{"formula": "rutile vanadium dioxide", "case": "(100) surface, 11.3 Å thin film", "xc": "GGA-PBEsol", "surface energy [J/m2]": 0.70}